monoclinic indium germanate, (110) face, film thickness 10.5 Å
functional: PBEsol
specific surface energy: 0.91 J m⁻²